1. cubic ordered In₀.₇₅Al₀.₂₅As (space group P4̄3m, #215), substitutional C impurity at the As site, an ordered alloy, with the pure elements as reservoirs: r2SCAN+rVV10 with HSE06 band edges (remark: not checked against measurements) midgap formation energy 2.97 eV, most stable charge state with the Fermi level at midgap -1 e
2. monoclinic ordered Hf₀.₅Zr₀.₅O₂ (space group P2₁, #4), substitutional As impurity at the Hf site, an ordered alloy, with the pure elements as reservoirs: r2SCAN with HSE06 band edges (remark: not checked against measurements) midgap formation energy 8.43 eV, most stable charge state with the Fermi level at midgap -1 e
3. cubic aluminum phosphide, interstitial O atom, with the pure elements as reservoirs: HSE06 (remark: a lower state may be missing; not checked against measurements) midgap formation energy -1.78 eV, most stable charge state with the Fermi level at midgap 0.00 e, ΔE_f(q = 0) with the Fermi energy at the VBM -1.78 eV, ΔE_f(q = -2) with the Fermi energy at the VBM 1.68 eV
4. FeSi-type ruthenium monosilicide (space group P2₁3, #198), substitutional P impurity at the Si site, with the pure elements as reservoirs: rev-vdW-DF2 with HSE06 band edges (remark: an unsure finite-size correction; not checked against measurements) midgap formation energy 0.40 eV, most stable charge state with the Fermi level at midgap 1 e
5. cubic yttrium oxide (space group Ia3̄, #206), substitutional Ti impurity at the Y site, on the 8a site with 6 O neighbours at a mean 2.28 Å, with the pure elements as reservoirs: rev-vdW-DF2 with HSE06 band edges (remark: not checked against measurements) midgap formation energy 1.39 eV, most stable charge state with the Fermi level at midgap 1 e
6. m-zirconia, substitutional Sn impurity at the Zr site, with the pure elements as reservoirs: HSE06 (remark: a hybrid suits this metal reservoir poorly; not checked against measurements) midgap formation energy 6.34 eV, most stable charge state with the Fermi level at midgap 0.00 e, ΔE_f(q = 0) with the Fermi energy at the VBM 6.34 eV, ΔE_f(q = -2) with the Fermi energy at the VBM 15.12 eV
7. zinc-blende Ge₀.₅Si₀.₅, substitutional Li impurity at the Ge site, with the pure elements as reservoirs: HSE06 (remark: not converged with the cell's size; not checked against measurements) midgap formation energy 3.11 eV, most stable charge state with the Fermi level at midgap -1 e, ΔE_f(q = -1) with the Fermi energy at the VBM 3.66 eV
8. zinc selenide, substitutional Sb impurity at the Se site, with the pure elements as reservoirs: rev-vdW-DF2 with HSE06 band edges (remark: not checked against measurements) midgap formation energy 2.55 eV, most stable charge state with the Fermi level at midgap -1 e
9. rhombohedral barium titanate (space group R3m, #160), interstitial B atom, with the pure elements as reservoirs: rev-vdW-DF2 with HSE06 band edges (remark: a lower state may be missing; not checked against measurements) midgap formation energy -1.35 eV, most stable charge state with the Fermi level at midgap 3 e
10. rhombohedral Sb2Te3 (space group R-3m), Si on Sb's site, with the pure elements as reservoirs: rev-vdW-DF2 with HSE06 band edges (remark: an unsure finite-size correction; not checked against measurements) midgap formation energy 0.46 eV, most stable charge state with the Fermi level at midgap -1 e
11. orthorhombic GeAsSe (space group Pnna, #52), interstitial C atom, in the growth that favours it most, with chemical potentials relative to the elements of 0 eV for C: r2SCAN+rVV10 with HSE06 band edges (remark: a lower state may be missing; not checked against measurements) midgap formation energy 3.27 eV
12. aluminum nitride, substitutional Si impurity at the N site, with the pure elements as reservoirs: HSE06 (remark: not checked against measurements) midgap formation energy 8.94 eV, most stable charge state with the Fermi level at midgap 0.00 e, ΔE_f(q = +2) with the Fermi energy at the VBM 4.93 eV, ΔE_f(q = +1) with the Fermi energy at the VBM 6.68 eV, ΔE_f(q = 0) with the Fermi energy at the VBM 8.94 eV, ΔE_f(q = -1) with the Fermi energy at the VBM 11.84 eV
13. rhombohedral ordered PbZr₀.₅Ti₀.₅O₃ (space group R3m, #160), substitutional Mo impurity at the Pb site, on the 3a site with 9 O neighbours at a mean 2.77 Å, with the pure elements as reservoirs: HSE06 (remark: a lower state may be missing; a hybrid suits this metal reservoir poorly; not checked against measurements) midgap formation energy 0.13 eV, most stable charge state with the Fermi level at midgap 3 e, ΔE_f(q = +4) with the Fermi energy at the VBM -7.47 eV, ΔE_f(q = +3) with the Fermi energy at the VBM -5.76 eV, ΔE_f(q = +1) with the Fermi energy at the VBM -1.21 eV, ΔE_f(q = -1) with the Fermi energy at the VBM 4.69 eV
14. gallium phosphide, substitutional Mg impurity at the Ga site, with the pure elements as reservoirs: rev-vdW-DF2 with HSE06 band edges (remark: not checked against measurements) midgap formation energy 0.00 eV, most stable charge state with the Fermi level at midgap -1 e
15. c-indium oxide, substitutional Nb impurity at the In site, on the 24d site with 6 O neighbours at a mean 2.19 Å, with the pure elements as reservoirs: r2SCAN with HSE06 band edges (remark: not checked against measurements) midgap formation energy -5.64 eV, most stable charge state with the Fermi level at midgap 2 e
16. rhombohedral lithium niobate (space group R3c, #161), interstitial Mo atom, with the pure elements as reservoirs: HSE06 (remark: a lower state may be missing; an unsure finite-size correction; the guest may have taken a host atom's site; a hybrid suits this metal reservoir poorly; not checked against measurements) midgap formation energy -2.25 eV, most stable charge state with the Fermi level at midgap 6 e, ΔE_f(q = +6) with the Fermi energy at the VBM -17.94 eV
17. 2H-MoS2 (space group P63/mmc), La on Mo's site, with the pure elements as reservoirs: r2SCAN+rVV10 with HSE06 band edges (remark: not converged with the cell's size; not checked against measurements) midgap formation energy 2.00 eV, most stable charge state with the Fermi level at midgap -2 e
18. 2H-WSe2 (space group P63/mmc), interstitial As, with the pure elements as reservoirs: rev-vdW-DF2 with HSE06 band edges (remark: a lower state may be missing; not checked against measurements) midgap formation energy 3.87 eV, most stable charge state with the Fermi level at midgap -1 e
19. AlSb (space group F-43m), In on Al's site, with the pure elements as reservoirs: rev-vdW-DF2 with HSE06 band edges (remark: not checked against measurements) midgap formation energy 0.35 eV, most stable charge state with the Fermi level at midgap 0.00 e
20. germanium, interstitial K atom, with the pure elements as reservoirs: rev-vdW-DF2 with HSE06 band edges (remark: an unsure finite-size correction; a lower state may be missing; not checked against measurements) midgap formation energy 2.88 eV, most stable charge state with the Fermi level at midgap 1 e
21. monoclinic ordered In₀.₁₂₅Al₀.₈₇₅N (space group Cm, #8), interstitial Ag atom, an ordered alloy, with the pure elements as reservoirs: r2SCAN with HSE06 band edges (remark: a lower state may be missing; not checked against measurements) midgap formation energy 5.94 eV, most stable charge state with the Fermi level at midgap 1 e
22. tausonite (strontium titanate), substitutional Ta impurity at the Sr site, with the pure elements as reservoirs: r2SCAN with HSE06 band edges (remark: not checked against measurements) midgap formation energy -0.53 eV, most stable charge state with the Fermi level at midgap 3 e
23. LiNbO3-type lithium tantalate, substitutional Cu impurity at the Li site, with the pure elements as reservoirs: r2SCAN with HSE06 band edges (remark: not checked against measurements) midgap formation energy 3.34 eV, most stable charge state with the Fermi level at midgap 1 e
24. beta-molybdenum disilicide (space group P6₂22, #180), substitutional Cl impurity at the Si site, with the pure elements as reservoirs: rev-vdW-DF2 with HSE06 band edges (remark: an unsure finite-size correction; not checked against measurements) midgap formation energy 3.68 eV, most stable charge state with the Fermi level at midgap -3 e